melilite-type Na₂ZnV₂O₇ / HSE06 / calculated minimum vertical gap between the valence and conduction bands 4.90 eV